Calculated properties

According to B3LYP-D4/C-PCM, the second transition state in the aqueous cleavage of the Si-O bond of Si(OH)2-O in the ring Si(OH)2O(Si(OH)2O) (a cluster model of strained SiO2) by HF (3 further explicit waters, etchant at 1 mol/L, associative path; at this point: Si-O breaks and H transfer) has a Si(central)–O(leaving) bond length of 1.949 angstrom and an unsigned wavenumber of the imaginary mode of 396 cm^-1.
At the B3LYP-D4/C-PCM level, the intermediate in the aqueous cleavage of the Si-O bond of Si(OH)3-OB(OH)3⁻ (a cluster model of borosilicate glass) by HF2⁻ (3 further explicit waters, etchant at 1 mol/L, associative path; at this point: adduct) (remark: continuum solvation is poor at so high a charge) shows a Si(central)–O(leaving) bond length of 1.652 angstrom, a new Si–F bond length of 1.847 angstrom and an angle subtended at the central atom by the added group and the leaving group of 87 deg.
According to B3LYP-D4/C-PCM, the first intermediate in the aqueous cleavage of the Si-O bond of Si(OH)3-OSn(OH)3 (a cluster model of a silicate of Sn) by H3PO4 (3 further explicit waters, etchant at 1 mol/L, associative path; at this point: adduct) has a Si(central)–O(leaving) bond length of 1.637 angstrom.
At the ωB97X-D3(BJ) level, the activated complex in the gas-phase reaction between Si(OCH3)3(CH2CH2CH3) and HOSiH2OSiH2OH yielding Si(OCH3)2(CH2CH2CH3)(OSiH2OSiH2OH) and CH3OH (singlet path; path: proton relay through the neighboring OH; second reactant: a molecular model of a pair of neighbouring silanols; surface modeled: silica) shows a r(Si–O) for the bond being formed of 1.87 angstrom, a MBO of the forming Si–O bond of 0.69, a H-O distance (shorter forming bond) of 1.11 Å, a H-O Mayer bond order (shorter forming bond) of 0.62, a H-O distance (longer forming bond) of 1.23 Å and a H-O Mayer bond order (longer forming bond) of 0.48.
At the B3LYP-D4/C-PCM level, Si(OSiH3)F2-OSiH3(aq) (before reaction begins at the bond denoted by the dash) shows a Si(central)–O(leaving) bond length of 1.590 angstrom.
According to B3LYP-D4/C-PCM, the second transition state in the aqueous cleavage of the Si-O bond of Si(OH)3-OGe(OH)3 (a cluster model of SiGe's oxide) by water (helped by H3PO4) (3 further explicit waters, etchant at 1 mol/L, associative path; at this point: 2 H transfers) has a Si(central)–O(leaving) bond length of 1.798 angstrom and an unsigned wavenumber of the imaginary mode of 323 cm^-1.
According to B3LYP-D4/C-PCM, the first transition state in the aqueous cleavage of the Si-O bond of Si(OH)3-OGa(OH)2(H2O) (a cluster model of a silicate of Ga) by HF2⁻ (3 further explicit waters, etchant at 1 mol/L, associative path; at this point: Si-F forms) has a Si(central)–O(leaving) bond length of 1.622 angstrom, an unsigned wavenumber of the imaginary mode of 162 cm^-1, a bond-forming Si–F distance of 2.134 angstrom and a forming bond–leaving group bond angle of 85 deg.
According to B3LYP-D4/C-PCM, the second transition state in the aqueous cleavage of the Si-O bond of SiF3-OSO2OH (a cluster model of SiO2 in sulfuric acid) by HF with H3O⁺ (3 further explicit waters, etchant at 1 mol/L, its parts already together, associative path; at this point: Si-O breaks) has a Si(central)–O(leaving) bond length of 2.262 angstrom and an unsigned wavenumber of the imaginary mode of 53 cm^-1.